Compound  System  Method  Remark  Result
amorphous InGaZnO4 (cooled at 270 K/ps)  O atom (bonded to 3 Ga at 1.85 to 1.92 Å), defect-free, quenched sample 2  LAK on r2SCAN geometries  such values missed their lab check; a learned potential made the glass  oxygen-17 quadrupolar coupling C_Q 5.33 MHz
amorphous SiO2 surface with an OH density of 4.1 nm⁻²  reaction O-H* + MoCl5 → O-MoCl4* + HCl at a full inhibitor layer of (dimethylamino)trimethylsilane (bound by SiMe3(NMe2) + H* → SiC3H9* + C2H7N; 2.8 per nm²), supercell area 1.45 nm², p_gas = 10 Pa  transition-state theory on rev-vdW-DF2//r2SCAN+rVV10  not checked against measurements; an unconfirmed saddle; one patch of a glass that a learned potential made; the slab has a lower form; with estimated vibrations  log10(k/s⁻¹) from the adsorbed state at 400 °C -5.3